Calculated properties

monoclinic TiSnF<sub>6</sub> (C2/c, #15), neutral antisite Sn on the Ti sublattice (Sn<sub>Ti</sub>), 48-atom cell, from the pure elements by WC (remark: doubtful: it includes the strain energy of another functional's geometry) -> energy of formation 5.6 eV
tetragonal Ni<sub>4</sub>LaGe<sub>2</sub> (I4/mcm, #140) by DFT (PBEsol) -> density of states within about 0.4 eV of the Fermi energy 0.696 states/eV per atom